crystal & symmetry & case & theory & remark & result \\
\hline
ZnF2(110) & - & reaction Zn* + 2 F* + NH3(g) → Zn vacancy + ZnF2(NH3)(g) at a top Zn atom (originally bonded to 5 F), 1.65 nm² cell & r2SCAN+rVV10 & not checked against measurements & overall reaction energy per removed atom 3.04 eV \\
amorphous InGaZnO4 (cooled at 270 K/ps) & - & Zn atom (with a share of the trapped electrons; neighbours O at 1.96, 2.10 and 2.49 Å; nearest metal Ga at 2.60 Å; 2.11 Å from the defect) at an O vacancy holding one H (charge -1; as H on metal; the missing O was bonded to 2 In and 2 Zn; nearest metals Zn at 1.8 Å, In at 2.1 Å, Zn at 2.1 Å, In at 2.4 Å and Ga at 3.3 Å) & LAK on r2SCAN geometries & such values missed their lab check; a learned potential made the glass; it may ionize in a larger cell; metals trap two of the electrons, and in HSE06 such forms are almost never as stable as charge +1 & ⁶⁷Zn quadrupolar coupling constant C_Q 29.3 MHz; quadrupolar asymmetry 0.79 \\
amorphous Si$_{3}$N$_{4}$ film surface with NH$_{2}$ and NH site densities of 4.3 and 4.3 nm⁻², respectively & - & MoCl5 adsorbed on a full inhibitor layer of 2,2,6,6-tetramethyl-3,5-heptanedione (enol) (bound by Hthd + NH2* → C11H19O2* + NH3; 1.7 per nm²), simulation cell cross-section 1.16 nm² & r2SCAN+rVV10 & its electronic state is in doubt; one patch of a glass that a learned potential made; the slab has a lower form & minimum interatomic distance between Cl of the adsorbed molecule and H of the inhibitor layer 2.70 Å; height of the precursor Mo atom above the topmost heavy atom of the undisturbed layer 1.8 Å; total Bader charge of the adsorbed molecule -0.33 e \\
gaseous VCl3I & - & name: trichloroiodovanadium & B2GP-PLYP-D3(BJ)//ωB97X-D3(BJ) & not checked against measurements & adiabatic ionisation energy 7.96 eV; adiabatic EA 3.63 eV \\
GaAs & F-43m & periodically ordered alloy containing 1 C_Ga per 8 Ga lattice sites, Ga$_{7}$CAs$_{8}$ (F-43m), uncharged cell, stretched in the [111] direction with all other strains free to relax & GGA-PBEsol & not checked against measurements; the functionals may not fail in the same way; earlier instabilities weren't tested & tensile σ$_{ideal}$ (first true-stress peak) 9.95 GPa; ε$_{eng}$ at peak tensile stress 20 %; solute-induced relative change in the host's ideal strength in tension -22.6 % \\
amorphous indium gallium oxide with an atomic In:Ga ratio of 1:5 & - & O atom (bonded to 1 In and 2 Ga; 3.94 Å from the defect) at an O vacancy (charge +2; the missing O was bonded to 1 In and 3 Ga; nearest metals In at 2.0 Å, Ga at 2.2 Å, Ga at 2.4 Å, Ga at 2.8 Å and Ga at 3.3 Å) & HSE06 on r2SCAN geometries & such values missed their lab check; a learned potential made the glass; includes a lasting rearrangement of the glass & ¹⁷O C_Q 5.23 MHz \\
Sc9Ni5Ge8 & Immm & r2SCAN structure, axes a < b < c & r²SCAN & - & Fermi velocity averaged over the Fermi surface 2.96 ×10⁵ m/s \\
gas-phase ion-pair formation e⁻ + SiMe3(StBu) → SiMe3⁺ + StBu⁻ + e⁻ & - & - & B2GP-PLYP-D3(BJ)//ωB97X-D3(BJ) & not checked against measurements & thermochemical threshold E$_{th}$(0 K) 8.00 eV \\
a shorted capacitor of wurtzite AlN (0001) between W(110) electrodes & - & 8 cation planes thick, bcc W strained to fit the film, abrupt single-domain model, planes counted from the interface that the polarization points away from & r2SCAN+rVV10 & not checked against measurements & local cation–anion polar displacement normal to the interface at cation plane 7 0.60 Å; local cation–anion polar displacement normal to the interface at cation plane 8 0.64 Å \\
hydroxylated α-Al$_{2}$O$_{3}$(0001) surface with 15.3 bridging OH groups per nm² & - & ordered monolayer of the silanetriol C12H28O3Si (O-H* + R-Si(OH)3 → O-Si(OH)2R* + H2O, R = dodecyl), molecules packed at 3.41 per nm², 2 to a cell & rev-vdW-DF2 & not checked against measurements; the silanes aren't cross-linked & average reaction energy per adsorbate (uncoated surface and gas as reference, negative = favourable) -1.33 eV; areal reaction energy ΔE/A (uncoated surface and gas as reference, ΔE < 0 favorable) -4.5 eV/nm² \\
4H-SiC & P63mc & interstitial Co, 4H polytype, charge 0, spin 1/2, about Cs symmetry, nucleus: Si with 4 C at 1.87 to 1.99 Å and 1 Co at 2.22 Å, 2.22 Å from the atom with the most spin, mean of 2 alike & PBEsol on HSE06 geometries & this charge is never the stable one; the isotropic part lacks core polarization & ²⁹Si isotropic hyperfine coupling constant 3.21 MHz; axial spin-dipolar term b of the ²⁹Si A-tensor (A∥ = a$_{iso}$ + 2b) -4.80 MHz \\
amorphous SiO$_{2}$ with 4.1 OH/nm² & - & reaction O-H* + HfCp2Cl2 → O-Hf(C5H5)2Cl* + HCl (HfCp2Cl2 = dichlorobis(cyclopentadienyl)hafnium) at a full inhibitor layer of acetic acid (bound by AcOH + OH* → C2H3O2* + H2O; 3.4 per nm²), simulation cell cross-section 1.45 nm² & rev-vdW-DF2//r2SCAN+rVV10 & not checked against measurements; a spectator ligand has slipped on or left its metal; an unconfirmed saddle; one patch of a glass that a learned potential made; the slab has a lower form & TS energy relative to separated reactants 1.91 eV; E$_{TS}$ − E$_{IS}$, with the adsorbed state as initial state (IS) 2.76 eV; E$_{TS}$(inhibited) − E$_{TS}$(uninhibited), each at its best site 2.21 eV \\
an N dangling bond (backed by three Al) near the interface of Al2O3 on Al0.25Ga0.75N(0001) & - & 1.1 Å into the Al0.25Ga0.75N from interface 2, the N face, (000-1), of Al0.25Ga0.75N against Al2O3, total charge 0, reaction: N• + H2 → N-H + H & r²SCAN & one path at one site in one model; the H2 is bound to the site; the released atom ends up bonded, not free; not checked against measurements & energy change from the isolated neutral dangling bond and gaseous H$_{2}$ to the final state -0.15 eV; reaction energy from isolated reactants to isolated products -0.11 eV \\
Ni2Si & Pnma & r2SCAN structure, axes b < a < c & PBEsol + Boltzmann transport with a constant mean free path & not checked against measurements & relative resistivity change in a transverse magnetic field (orbital effect, averaged over three axes, B times mean free path of 100 T nm) 0.98 %; relative resistivity change in a transverse magnetic field (orbital effect, averaged over three axes, B times mean free path of 1000 T nm) 23 %; longitudinal orbital magnetoresistance Δρ/ρ at Bℓ = 100 T nm, averaged over three axes 0.64 %; longitudinal orbital magnetoresistance Δρ/ρ at Bℓ = 1000 T nm, averaged over three axes 13 % \\
gaseous GaF2I & - & name: difluoroiodogallium & ωB97M-V//ωB97X-D3(BJ) & not checked against measurements & adiabatic ionisation energy 10.30 eV; adiabatic EA 1.95 eV \\
single Cr adatom on a free-standing pristine 1H-MoS$_{2}$ monolayer & - & at its landing site & r2SCAN+rVV10 & this method missed its lab check & vertical distance from the sheet midplane 3.09 Å \\
CdTe & F-43m & [100] tensile deformation with full transverse and shear relaxation & r²SCAN & past the first instability in r2SCAN & dilatation at 32.5% applied strain in tension 9.5 %; dilatation at 35% applied strain in tension 10.6 %; dilatation at 37.5% applied strain in tension 11.8 %; dilatation at 40% applied strain in tension 12.8 %; dilatation at 42.5% applied strain in tension 13.0 %; dilatation at 45% applied strain in tension 12.7 % \\
hydrolysis of the Si–O bond of Si(OSiH$_{3}$)$_{2}$(CH$_{3}$)-OSiH$_{3}$ (a low-k organosilicate cluster model) in aqueous solution & - & model with 3 extra explicit waters, reacting associatively in pure water & r2SCAN-D4/SMD//B3LYP-D4 & this method missed its lab check & Gibbs free energy of association of the separated reactants into the reactant complex at 25 °C 24.0 kJ mol⁻¹; ΔG‡(TS1) relative to separated reactants (Si–O formation + 2 H transfers, 25 °C) 98.5 kJ mol⁻¹; ΔG for forming the first intermediate, an adduct, from the separate reactants at 25 °C 94.3 kJ mol⁻¹; Gibbs energy ΔG of the 2nd intermediate (addition complex) relative to the infinitely separated reactants at 25 °C 93.0 kJ mol⁻¹; Gibbs free energy of the third transition state (Si–O cleavage with 3 H transfers) relative to the separated reactants at 25 °C 95.1 kJ mol⁻¹; Gibbs free energy of the product complex relative to the separated reactants at 25 °C 24.7 kJ mol⁻¹ \\
the reactant complex of the gas-phase silylation AlCl3 + Si2H6 → Al(SiH3)Cl2 + SiH3Cl & - & singlet & PBE0-D3(BJ)//ωB97X-D3(BJ) & not checked against measurements & enthalpy relative to the separated reactants at 298 K -35.8 kJ mol⁻¹ \\
gas-phase dissociative electron attachment e⁻ + SiF2(OMe) → SiF(OMe)⁻ + F & - & - & B2GP-PLYP-D3(BJ)//ωB97X-D3(BJ) & not checked against measurements & thermochemical threshold E$_{th}$(0 K) 4.56 eV \\
amorphous In-Ga oxide (In:Ga = 1:1) & - & O atom (neighbours Ga at 1.81 Å (which has 4 O), Ga at 1.83 Å (4 O), In at 2.19 Å (6 O); 1.63 Å from the defect) at an O vacancy (charge +2; the missing O was bonded to 1 In and 3 Ga; nearest metals In at 2.0 Å, Ga at 2.3 Å, Ga at 2.5 Å, Ga at 2.6 Å and Ga at 2.9 Å), 1 eV broadening, energy scale calibrated to ZnO's measured peak & r2SCAN with half a core hole & such values missed their lab check; a learned potential made the glass & X-ray absorption onset E$_{onset}$ at the O K edge (0.25 Mb criterion) 532.18 eV; centre of gravity of the oxygen K-edge X-ray absorption spectrum over 528–548 eV 539.51 eV; 1st peak energy in O K-XANES (of 6 peaks) 534.1 eV; absorption peak position E$_{peak}$ at the O K edge (peak 2 of 6) 536.9 eV; O K-edge absorption peak energy (3rd of 6 peaks) 541.2 eV; energy of the 4th of 6 peaks in the oxygen K-edge X-ray absorption spectrum 543.7 eV \\
(2×1)-reconstructed Si(100) with OH/H-capped dimers (one of each per dimer), every OH on the same side of the row & - & 1.18 nm^2 surface supercell & r2SCAN+rVV10 & - & E$_{HOMO}$ of the slab (vs. vacuum level) -4.90 eV; conduction band minimum of the slab relative to vacuum -3.56 eV \\
beta-Ga$_{2}$O$_{3}$ & C2/m & C$_{\mathrm{i}}$, net spin moment: 0 μB for charge +4, 1 μB for charge +3 & HISS & one charge is never the lowest (negative U); from an extrapolated curve; such values missed their lab check & structural relaxation energy of the q = +3 state from the atomic positions of the q = +4 state 2.04 eV; S (q = +3, from the q = +4 geometry) 41 \\
Xe–Ta pair (neutral atoms, isolated) & - & state: lowest found, energy reference: free atoms & scalar-relativistic Hartree-Fock & not checked against measurements; lacks spin-orbit coupling, which matters here & interaction potential at an internuclear distance of 2 Å 8.752 eV; interaction potential at an internuclear distance of 2.2 Å 4.417 eV; interaction potential at an internuclear distance of 2.4 Å 2.275 eV; interaction potential at an internuclear distance of 2.6 Å 1.241 eV; interaction potential at an internuclear distance of 2.8 Å 0.752 eV; interaction potential at an internuclear distance of 3 Å 0.522 eV \\
amorphous SiO2 with one OH group to six Si (modelled as Si36O75H6) & - & one Kr atom, at one cell's bottleneck, in a ring of 9 Si and 9 O atoms, centred 2.09 Å from the nearest atom of the undisturbed glass, closest contact Kr to O 2.74 Å & rev-vdW-DF2 on r2SCAN+rVV10 geometries & not checked against measurements; the glass is a bond-switching model & permeation barrier (highest point on the lowest-barrier path through the glass, relative to the free gas) 1.91 eV; E$_{TS}$ − E$_{min}$ for diffusion (TS: highest point of the easiest path through the glass, min: lowest-energy site) 2.07 eV \\
gaseous BrF4 & - & name: bromine tetrafluoride & ωB97M-V without VV10//ωB97X-D3(BJ) & - & μ 1.10 D \\
ZrHfO$_{4}$ & P-1 & B$_{\mathrm{O}}$, ordered alloy, Wyckoff position 2i with 1 Hf, 2 Zr and 1 O neighbors at an average distance of 2.20 Å, chemical potentials of the pure elements & r2SCAN with HSE06 band edges & an unsure finite-size correction; not checked against measurements & formation energy (E$_{F}$ = E$_{g}$/2) 4.70 eV; most stable charge state with the Fermi level at midgap 5 e \\
single Mo interstitial in a-C:H with 36% H content & - & mean over the most stable site of each cell & HSE06 on r2SCAN geometries & not checked against measurements; the glass is a bond-switching model; an electronic state is unsure & ε(+/0) − E$_{v}$ 0.68 eV \\
non-crystalline In–Ga–Zn oxide with [In]:[Ga]:[Zn] = 2:3:1 & - & O atom (bonded to 3 In and 1 Ga; 2.88 Å from the defect) at interstitial H (charge -1; as a hydroxyl; nearest metals Ga at 2.3 Å, Ga at 2.4 Å, Ga at 2.5 Å, In at 2.5 Å and In at 2.8 Å) & LAK on r2SCAN geometries & such values missed their lab check; a learned potential made the glass; it may ionize in a larger cell; metals trap two of the electrons, and in HSE06 such forms are almost never as stable as charge +1; the sign means little, as η is near 1 & ¹⁷O C_Q -2.72 MHz \\
bare Ru(0001) & - & one impact of a neutral 15 eV Ar atom, incident along the normal, aimed at a point 0.1 Å from the middle of the widest gap between the top atoms, on a line that passes 1.46 Å from Ru at the top and 1.58 Å from Ru at the top, slab at 0 K & r2SCAN molecular dynamics & not checked against measurements; one trajectory, not a mean & Ar kinetic energy after reflection 4.43 eV; E$_{f}$/E$_{i}$ of the scattered Ar 29.6 %; θ$_{out}$ of reflected Ar w.r.t. the surface normal 0 °; change in flight direction of the Ar projectile on reflection 180 ° \\
the gas-phase dissociative electron attachment e⁻ + SbF → Sb + F⁻ & - & - & CCSD(T)//ωB97X-D3(BJ) & not checked against measurements & thermochemical threshold E$_{th}$(0 K) 0.73 eV \\
zinc-blende GaSb & F-43m & Mg on Ga's site, charge -1 & HSE & - & separation between the magnesium atom and each of its 4 nearest antimony atoms 2.72 Å; force constant k of the Mg–Sb stretch (4 nearest Sb atoms) 4.7 eV/Å² \\